DFT results

Calculations on the beryllium-arsenic pair (Be_Ga–As_Ga) in cubic GaAs (charge -1, atom: As with 1 Be at 2.29 Å and 3 Ga at 2.45 Å, 2.3 Å from the defect) with PBEsol ΔSCF on r2SCAN geometries (remark: such values missed their lab check; one k-point can split like atoms by about 0.3 eV) yield a ΔE_B(As 3d) relative to the perfect crystal of -0.39 eV.
With PBEsol ΔSCF on r2SCAN geometries, we obtain for the arsenic-arsenic pair (As_Te–As_Te) in zinc-blende CdTe (charge +2, atom: As with 1 As at 2.45 Å and 3 Cd at 2.58 to 2.68 Å, part of the defect) (remark: such values missed their lab check) an As 3d core-level binding energy shift relative to substitutional As on the Te site in charge state -1 of 1.41 eV.
With r2SCAN ΔSCF on HSE06 geometries, we obtain for an As atom (bonded to 1 Si at 2.42 Å, 1 Ga at 2.48 Å and 1 In at 2.67 Å; bonded to the added Si; 0.5 Å into the In0.5Ga0.5As from the interface) at a Ga dangling bond (backed by three As) with Si in place of the Ga (charge +1; spin moment 1 μB; 1.0 Å into the In0.5Ga0.5As from the interface) in a stack of Al2O3 on (110) In0.5Ga0.5As (remark: atoms' shifts narrowly missed their lab check; one small model of the interface; the alloy is an ordered stand-in; the mean of any spin-split line) an As 3d binding energy shift with respect to the same atom without the defect of 0.60 eV.
Calculations on the vacancy-tin pair (V_Ga–Sn_In) in CuAu-I ordered InGaAs2 in #115 (In and Ga in alternate (001) planes (the real alloy is mostly random), charge -2, atom: As with 1 Ga at 2.47 Å, 1 Sn at 2.59 Å and 1 In at 2.62 Å, 2.3 Å from the defect) with PBEsol ΔSCF on r2SCAN geometries (remark: such values missed their lab check; one k-point can split like atoms by about 0.3 eV) yield a ΔE_B(As 3d) relative to the perfect crystal of -0.55 eV.
With PBEsol ΔSCF on HSE06 geometries, we obtain for an As atom (bonded to 2 Ga at 2.39 to 2.48 Å and 1 Al at 2.56 Å; 4.8 Å from the defect's centre; 0.7 Å into the GaAs from the interface) at an As dangling bond (backed by two Ga and one Al) (charge -1; 0.7 Å into the GaAs from the interface) in a stack of Al2O3 on GaAs(001) with As termination (remark: atoms' shifts narrowly missed their lab check; one small model of the interface) an As 3d binding energy shift with respect to the same atom without the defect of -0.16 eV, an As 3d core-level shift in the initial-state approximation, with respect to the same atom in the absence of the defect of -0.20 eV and a final-state contribution to the As 3d core-level shift relative to the same atom without the defect of 0.04 eV.